Calculated properties

r2SCAN+D3(BJ)-ATM gives La2Pd2O5 (P42/m) a mean electronic relative permittivity of 6.580 and a long-wavelength refractive index (mean over directions) of 2.565.
DFT-PBEsol gives TiVGe (Ima2) a resistivity at 300 K of 42.7 μΩ cm.